Simulation summary

We ran PBE0-D3(BJ)/SMD//B3LYP-D4 with no outer waters and a literature proton hydration energy on the protolytic equilibrium [WOF4(H2O)] ⇌ [WOF4(OH)]⁻ + H⁺ in aqueous medium (remark: the same calculation in ωB97M-V/SMD missed its lab check; the method's mean absolute error on like measurements is 4.1 log units) and found that its pKa value at 25 °C is -4.0.
When the aqueous equilibrium [MoOF5]⁻ + H2O ⇌ [MoOF5(OH)]²⁻ + H⁺ is calculated with PBE0-D3(BJ)/SMD//B3LYP-D4 with no outer waters and a literature proton hydration energy (remark: the same calculation in ωB97M-V/SMD missed its lab check; the method's mean absolute error on like measurements is 4.1 log units), the pKa value at 25 °C is 15.6.
We ran ωB97M-V/SMD//B3LYP-D4 with no outer waters and a literature proton hydration energy on the aqueous equilibrium [InCl3(H2O)3] ⇌ [InCl3(OH)(H2O)2]⁻ + H⁺ (remark: this method missed its lab check; the method's mean absolute error on like measurements is 4.1 log units) and found that its pKa value at 25 °C is 4.9 and its standard Gibbs free energy of reaction at 25 °C is 28.2 kJ/mol.
When the aqueous equilibrium [Co(NH3)3(H2O)3]²⁺ ⇌ [Co(NH3)3(OH)]⁺ + 2 H2O + H⁺ is calculated with r2SCAN-D4/SMD//B3LYP-D4 with no outer waters and a literature proton hydration energy (remark: the same calculation in ωB97M-V/SMD missed its lab check; the method's mean absolute error on like measurements is 4.0 log units), the pKa value at 25 °C is 6.6.
We ran PBE0-D3(BJ)/SMD//B3LYP-D4 with no outer waters and a literature proton hydration energy on the aqueous equilibrium [HfF(OH)(H2O)5]²⁺ ⇌ [HfF(OH)2(H2O)4]⁺ + H⁺ (remark: the same calculation in ωB97M-V/SMD missed its lab check; the method's mean absolute error on like measurements is 4.1 log units) and found that its pKa value at 25 °C is 1.0.
We ran LC-ωPBE-D3(BJ)/SMD//B3LYP-D4 with no outer waters and a literature proton hydration energy on the aqueous equilibrium [Ga(C2H7O7P2)(H2O)4]²⁺ ⇌ [Ga(C2H6O7P2)(H2O)4]⁺ + H⁺ (ligand, in any protonation state: 1-hydroxyethane-1,1-diphosphonate) (remark: the same calculation in ωB97M-V/SMD missed its lab check; the method's mean absolute error on like measurements is 4.1 log units) and found that its pKa value at 25 °C is -5.1.
When the loss of H⁺ from [Pd(OH)3(H2O)]⁻ to give [Pd(OH)4]²⁻ in aqueous solution is calculated with LC-ωPBE-D3(BJ)/SMD//B3LYP-D4 with no outer waters and a literature proton hydration energy (remark: the same calculation in ωB97M-V/SMD missed its lab check; the method's mean absolute error on like measurements is 4.1 log units), the pKa value at 25 °C is 15.3.
When the dissociation of [Cu(H2PO4)(H2O)5]⁺ into [Cu(HPO4)(H2O)4], H2O and H⁺ in water (ligand, in any protonation state: phosphate) is calculated with PBE0-D3(BJ)/SMD//B3LYP-D4 with no outer waters and a literature proton hydration energy (remark: the same calculation in ωB97M-V/SMD missed its lab check; the method's mean absolute error on like measurements is 4.1 log units), the pKa value at 25 °C is 3.0.
When [Ta(OH)3(H2O)3]²⁺(aq) ⇌ [Ta(OH)4(H2O)2]⁺(aq) + H⁺(aq) is calculated with PBE0-D3(BJ)/SMD//B3LYP-D4 with no outer waters and a literature proton hydration energy (remark: the same calculation in ωB97M-V/SMD missed its lab check; the method's mean absolute error on like measurements is 4.1 log units), the pKa value at 25 °C is -7.3.
We ran ωB97M-V/SMD//B3LYP-D4 with no outer waters and a literature proton hydration energy on the dissociation of [Co(CH2N5)(H2O)5]⁺ into [Co(CH2N5)(OH)(H2O)3], H2O and H⁺ in water (ligand, in any protonation state: 5-aminotetrazolate) (remark: this method missed its lab check; the method's mean absolute error on like measurements is 4.1 log units) and found that its pKa value at 25 °C is 9.2 and its standard Gibbs free energy of reaction at 25 °C is 52.6 kJ/mol.
When the aqueous equilibrium [VOF2(H2O)3]⁺ ⇌ [VOF2(OH)(H2O)2] + H⁺ is calculated with PBE0-D3(BJ)/SMD//B3LYP-D4 with no outer waters and a literature proton hydration energy (remark: the same calculation in ωB97M-V/SMD missed its lab check; the method's mean absolute error on like measurements is 4.1 log units), the pKa value at 25 °C is -9.5.
When the aqueous equilibrium [Ru(C3H4N2)(H2O)5]²⁺ ⇌ [Ru(C3H4N2)(OH)(H2O)4]⁺ + H⁺ (ligand, in any protonation state: pyrazole) is calculated with ωB97M-V/SMD//B3LYP-D4 with 12 explicit outer waters (remark: this method missed its lab check; the method's mean absolute error on like measurements is 1.6 log units), the pKa value at 25 °C is 8.5 and the standard Gibbs free energy of reaction at 25 °C is 48.3 kJ/mol.
We ran ωB97M-V/SMD//B3LYP-D4 with 12 explicit outer waters on the aqueous equilibrium [SbCl2(OH)(H2O)] ⇌ [SbCl2(OH)2]⁻ + H⁺ (remark: this method missed its lab check; the method's mean absolute error on like measurements is 1.6 log units) and found that its pKa value at 25 °C is 1.0 and its standard Gibbs free energy of reaction at 25 °C is 5.8 kJ/mol.
When the aqueous equilibrium [SnF(H2O)3]⁺ ⇌ [SnF(OH)(H2O)2] + H⁺ is calculated with ωB97M-V/SMD//B3LYP-D4 with no outer waters and a literature proton hydration energy (remark: this method missed its lab check; the method's mean absolute error on like measurements is 4.1 log units), the pKa value at 25 °C is 1.6 and the standard Gibbs free energy of reaction at 25 °C is 9.3 kJ/mol.
We ran ωB97M-V/SMD//B3LYP-D4 with no outer waters and a literature proton hydration energy on the aqueous equilibrium [Ga(C2H6O7P2)(OH)(H2O)3] ⇌ [Ga(C2H5O7P2)(OH)(H2O)2]⁻ + H2O + H⁺ (ligand, in any protonation state: 1-hydroxyethane-1,1-diphosphonate) (remark: this method missed its lab check; the method's mean absolute error on like measurements is 4.1 log units) and found that its pKa value at 25 °C is 0.4 and its standard Gibbs free energy of reaction at 25 °C is 2.1 kJ/mol.
When the aqueous equilibrium [Zr(OH)(H2O)6]³⁺ + H2O ⇌ [Zr(OH)2(H2O)6]²⁺ + H⁺ is calculated with ωB97M-V/C-PCM//B3LYP-D4 with no outer waters and a literature proton hydration energy (remark: the same calculation in ωB97M-V/SMD missed its lab check), the pKa value at 25 °C is -12.3.
When the aqueous equilibrium [Co(C3H4N2)(H2O)5]³⁺ ⇌ [Co(C3H4N2)(OH)(H2O)4]²⁺ + H⁺ (ligand, in any protonation state: pyrazole) is calculated with DLPNO-CCSD(T)/CBS//B3LYP-D4 plus ωB97M-V/SMD solvation with no outer waters and a literature proton hydration energy (remark: the same calculation in ωB97M-V/SMD missed its lab check; the method's mean absolute error on like measurements is 4.4 log units), the pKa value at 25 °C is -7.2.
We ran DLPNO-CCSD(T)/CBS//B3LYP-D4 plus ωB97M-V/SMD solvation with no outer waters and a literature proton hydration energy on the aqueous equilibrium [TeO(OH)2(H2O)] ⇌ [TeO2(OH)]⁻ + H2O + H⁺ (remark: the same calculation in ωB97M-V/SMD missed its lab check; the method's mean absolute error on like measurements is 4.4 log units) and found that its pKa value at 25 °C is 6.3.
We ran r2SCAN-D4/SMD//B3LYP-D4 with no outer waters and a literature proton hydration energy on [Sc(HO2)(H2O)5]²⁺(aq) ⇌ [Sc(HO2)(OH)(H2O)4]⁺(aq) + H⁺(aq) (ligand, in any protonation state: peroxide) (remark: the same calculation in ωB97M-V/SMD missed its lab check; the method's mean absolute error on like measurements is 4.0 log units) and found that its pKa value at 25 °C is 3.9.
We ran PBE0-D3(BJ)/SMD//B3LYP-D4 with no outer waters and a literature proton hydration energy on the aqueous reaction of [WOF5]⁻ with H2O to give [WOF5(OH)]²⁻ and H⁺ (remark: the same calculation in ωB97M-V/SMD missed its lab check; the method's mean absolute error on like measurements is 4.1 log units) and found that its pKa value at 25 °C is 14.5.
We ran ωB97M-V/C-PCM//B3LYP-D4 with no outer waters and a literature proton hydration energy on the dissociation of [La(OH)(H2O)7]²⁺ into [La(OH)2(H2O)5]⁺, H2O and H⁺ in water (remark: the same calculation in ωB97M-V/SMD missed its lab check) and found that its pKa value at 25 °C is 9.7.
We ran r2SCAN-D4/SMD//B3LYP-D4 with 12 explicit outer waters on the protolytic equilibrium [Cu(C3H3O4)(H2O)2] ⇌ [Cu(C3H2O4)(H2O)2]⁻ + H⁺ in aqueous medium (ligand, in any protonation state: malonate) (remark: the same calculation in ωB97M-V/SMD missed its lab check; the method's mean absolute error on like measurements is 2.6 log units) and found that its pKa value at 25 °C is 0.3.
We ran r2SCAN-D4/SMD//B3LYP-D4 with 12 explicit outer waters on the acid ionization C2H9N2⁺(aq) ⇌ H⁺(aq) + C2H8N2(aq) (ligand, in any protonation state: ethylenediamine) (remark: the method's mean absolute error on like measurements is 2.0 log units; a structure keeps a stray imaginary mode) and found that its pKa value at 25 °C is 8.7.
We ran PBE0-D3(BJ)/SMD//B3LYP-D4 with 12 explicit outer waters on the aqueous equilibrium [Sr(H2PO4)(H2O)7]⁺ ⇌ [Sr(HPO4)(H2O)7] + H⁺ (ligand, in any protonation state: phosphate) (remark: the same calculation in ωB97M-V/SMD missed its lab check; the method's mean absolute error on like measurements is 2.2 log units) and found that its pKa value at 25 °C is 4.7.
We ran ωB97M-V/C-PCM//B3LYP-D4 with no outer waters and a literature proton hydration energy on [GaF(H2O)5]²⁺(aq) ⇌ [GaF(OH)(H2O)4]⁺(aq) + H⁺(aq) (remark: the same calculation in ωB97M-V/SMD missed its lab check) and found that its pKa value at 25 °C is -8.5.
When [Ru(C4H5O6)(H2O)4]²⁺(aq) ⇌ [Ru(C4H4O6)(H2O)4]⁺(aq) + H⁺(aq) (ligand, in any protonation state: L-tartrate) is calculated with PBE0-D3(BJ)/SMD//B3LYP-D4 with no outer waters and a literature proton hydration energy (remark: the same calculation in ωB97M-V/SMD missed its lab check; the method's mean absolute error on like measurements is 4.1 log units), the pKa value at 25 °C is -4.7.
When the loss of H⁺ from [SiO(OH)3]⁻ to give [SiO2(OH)2]²⁻ in aqueous solution is calculated with PBE0-D3(BJ)/SMD//B3LYP-D4 with 12 explicit outer waters (remark: the same calculation in ωB97M-V/SMD missed its lab check; the method's mean absolute error on like measurements is 2.2 log units), the pKa value at 25 °C is 11.3.
We ran PBE0-D3(BJ)/SMD//B3LYP-D4 with 12 explicit outer waters on the protolytic equilibrium [SnF2(H2O)] ⇌ [SnF2(OH)]⁻ + H⁺ in aqueous medium (remark: the same calculation in ωB97M-V/SMD missed its lab check; the method's mean absolute error on like measurements is 2.2 log units) and found that its pKa value at 25 °C is 4.4.
When the aqueous equilibrium [Ce(C3H3O4)(H2O)7]²⁺ + H2O ⇌ [Ce(C3H2O4)(H2O)8]⁺ + H⁺ (ligand, in any protonation state: malonate) is calculated with ωB97M-V/C-PCM//B3LYP-D4 with no outer waters and a literature proton hydration energy (remark: the same calculation in ωB97M-V/SMD missed its lab check), the pKa value at 25 °C is -0.7.
When the aqueous equilibrium [Ni(NH3)(H2O)5]²⁺ ⇌ [Ni(NH3)(OH)(H2O)4]⁺ + H⁺ is calculated with ωB97M-V/SMD//B3LYP-D4 with 12 explicit outer waters (remark: this method missed its lab check; the method's mean absolute error on like measurements is 1.6 log units), the pKa value at 25 °C is 8.1 and the standard Gibbs free energy of reaction at 25 °C is 46.4 kJ/mol.
We ran ωB97M-V/C-PCM//B3LYP-D4 with no outer waters and a literature proton hydration energy on the aqueous deprotonation reaction [Zn(C6H5O2)(H2O)4]⁺ → [Zn(C6H4O2)(H2O)4] + H⁺ (ligand, in any protonation state: catecholate) (remark: the same calculation in ωB97M-V/SMD missed its lab check) and found that its pKa value at 25 °C is 6.6.
When the protolytic equilibrium [Ni(OH)2(H2O)4] ⇌ [Ni(OH)3(H2O)3]⁻ + H⁺ in aqueous medium is calculated with r2SCAN-D4/SMD//B3LYP-D4 with 12 explicit outer waters (remark: the same calculation in ωB97M-V/SMD missed its lab check; the method's mean absolute error on like measurements is 2.6 log units), the pKa value at 25 °C is 8.6.